Computed values

Al3CoNb2 [R-3m, no. 166] was studied in PBEsol, where its volume equals 14.5 Å³/atom.